1. Ta migration in bulk Ir: RPBE (remark: the same calculation in r2SCAN missed its lab check) diffusion barrier of the Ta_IrV_Ir pair 2.65 eV
2. reactant complex of the gas-phase ligand exchange SiH2(CH2CH3)(N(CH3)2) + Zn(C2H5)2 → SiH(CH2CH3)2(N(CH3)2) + ZnH(C2H5), singlet: ωB97X-D3(BJ) molar entropy at 298 K and 1 bar referenced to the isolated reactants -189.5 J/(mol K), additional inter-reactant N–Zn bond distance 2.35 Å, Mayer bond order of the extra nitrogen–zinc bond connecting the two reactant fragments 0.16, net Hirshfeld charge on the first reactant moiety 0.14 e
3. MoCl4* + Al* → MoCl3* + AlCl* on Mo(321) (5.4 Al/nm² precoverage), 1.11 nm² cell: harmonic transition-state theory on optB88-vdW//rev-vdW-DF2 (remark: the same calculation in rev-vdW-DF2 missed its lab check on clean surfaces' barriers; it may split as it lands; only an estimate, as no saddle converged; may be too fast, as any rise to the separated fragments isn't counted) log10 of the forward rate constant in s⁻¹ at 200 °C, per site at unit coverages 6.2, log10 of the forward rate constant in s⁻¹ at 300 °C, per site at unit coverages 7.4, log10 of the forward rate constant in s⁻¹ at 400 °C, per site at unit coverages 8.3
4. aqueous-phase scission of the hafnium–oxygen bond in Hf(OH)3-OHf(OH)3 (a molecular model for HfO2) by HF, no further explicit waters, etchant at 1 mol/L, a path on which the metal first binds the new group: ωB97M-V/SMD//B3LYP-D4 (remark: this method missed its lab check; the metal has fewer neighbors than in many solids, so may react far more easily than its film; the metal may hold too few waters; ωB97M-V's barriers on metals are below measured ones; forms with a further bridge, which can be much lower, were left out) ΔG‡(25 °C, largest rise from reactants or any earlier minimum) 68.3 kJ/mol, log₁₀(k_TST/s⁻¹) per bond (25 °C, [etchant] = 1 M) 0.8
5. rutile SnO2 (P42/mnm), Ta on Sn's site next to a vacancy of Sn, in its lowest form at each charge: HSE (remark: not checked against measurements) relaxation volume ΔV_rel of the -2 charge state, Fermi energy at the valence band edge 6.8 Å^3, relaxation volume in charge state -2 with the Fermi level at the conduction band minimum -10.9 Å^3
6. beta-Si3N4 (P6_3/m), Al on the Si site complexed with a N vacancy, on the N site with 3 Si neighbours at a mean 1.73 Å, net spin 0 μB at charge 0 and 1 μB at charge -1: HISS (remark: such values missed their lab check) energy released on relaxing charge state 0 from the equilibrium geometry of charge state -1 to its own 1.15 eV, S (q = 0, from the q = -1 geometry) 33, effective phonon energy at charge 0, 0/-1 configuration coordinate 30 meV, energy released on relaxing charge state -1 from the equilibrium geometry of charge state 0 to its own 1.27 eV, S (q = -1, from the q = 0 geometry) 30, effective phonon energy at charge -1, 0/-1 configuration coordinate 38 meV
7. MgO, F on the O site complexed with a Mg vacancy, charge +2, spin 3/2, about C2v symmetry, nucleus: O with 5 Mg at 2.06 to 2.08 Å, 3.01 Å from the atom with the most spin, mean of 2 alike: HSE (remark: HSE06, which gave the structure, may spread the hole too far) oxygen-17 hyperfine interaction tensor eigenvalue closest to zero -0.46 MHz, oxygen-17 hyperfine interaction tensor eigenvalue with the middle absolute value 2.14 MHz, oxygen-17 hyperfine interaction tensor eigenvalue farthest from zero -21.2 MHz, core-polarization contribution to the ¹⁷O isotropic hyperfine coupling constant 7.94 MHz
8. α-cristobalite SiO2(101) at a hydroxyl coverage of 4.9 nm⁻² (one OH per silanol Si), reaction O-Si(SiCl3)Cl(OH)* + H2O → O-Si(SiCl3)(OH)2* + HCl (co-reactant's ligand exchange; following O-H* + Si2Cl6 → O-Si(SiCl3)Cl2* + HCl and then O-Si(SiCl3)Cl2* + H2O → O-Si(SiCl3)Cl(OH)* + HCl; the grafted Si is bonded to one O of the surface; SiCl3 = trichlorosilyl), 1.63 nm² cell: transition-state theory on HSE06-D3(BJ)//r2SCAN+rVV10 with a CCSD(T) cluster correction (remark: r2SCAN+rVV10 missed its lab check on barriers; a higher saddle may lie on the way; a lower path may exist) decadic logarithm of the rate of passage over the barrier (s⁻¹ per empty site) starting from gas at 1 Torr and 100 °C -8.0, decadic logarithm of the rate of passage over the barrier (s⁻¹ per empty site) starting from gas at 1 Torr and 200 °C -6.1, decadic logarithm of the rate of passage over the barrier (s⁻¹ per empty site) starting from gas at 1 Torr and 300 °C -4.9, decadic logarithm of the rate of passage over the barrier (s⁻¹ per empty site) starting from gas at 1 Torr and 400 °C -4.1, log10 of the first-order rate constant in s⁻¹ for barrier crossing from the adsorbed state at 100 °C -6.4, log10 of the first-order rate constant in s⁻¹ for barrier crossing from the adsorbed state at 200 °C -2.6
9. a-GaZnO (Ga:Zn = 1:1), O atom (bonded to 1 Ga and 3 Zn; 3.43 Å from the defect) at an O vacancy (charge 0; the missing O was bonded to 2 Ga and 1 Zn; nearest metals Ga at 1.2 Å, Ga at 1.6 Å, Zn at 2.1 Å, Zn at 2.8 Å and Ga at 3.2 Å): r²SCAN (remark: such values missed their lab check; a learned potential made the glass) oxygen-17 quadrupolar coupling C_Q 2.15 MHz, quadrupolar asymmetry parameter η_Q 0.78
10. Si2N2O (Cmc21), Al on Si's site next to B on Si's site, charge +1, spin 3/2, about C1 symmetry, nucleus: Si with 1 O at 1.61 Å and 3 N at 1.69 to 1.78 Å, 1.78 Å from the atom with the most spin: r2SCAN on HSE06 geometries (remark: the isotropic part lacks core polarization) isotropic ²⁹Si hyperfine parameter A_iso 10.4 MHz, A_dip(²⁹Si) (A∥ = A_iso + 2A_dip) -0.15 MHz
11. 8-formula-unit CaTiO3 perovskite supercell with 5 Sn substituted for Ti, one quasi-random cell, stress-free, space group P1, pseudocubic axes a ≤ b ≤ c: DFT-LDA (remark: the same calculation in r2SCAN+rVV10 missed its lab check; the cell is polar, so this may be a frozen ferroelectric's response) soft-mode share of the c-axis lattice permittivity 0.11
12. the aqueous cleavage of the Si-H bond of SiH(SiH3)F-H (a cluster model of silicon) by HF2⁻, 3 further explicit waters, etchant at 1 mol/L, associative path: PBE0-D3(BJ)/SMD//B3LYP-D4 (remark: this method missed its lab check; no saddle was found, so a constrained structure stands in for it) Gibbs energy of activation Δ‡G for TS1 measured from the isolated reactants (formation of the Si-F bond, 25 °C) 34.7 kJ/mol